Simulation summary

Crystal & System & Method & Calculated minimum direct energy gap [eV] \\
\hline
zircon-type ZrSiO$_4$ & with r2SCAN cell and atomic positions & QSGW & 9.02 \\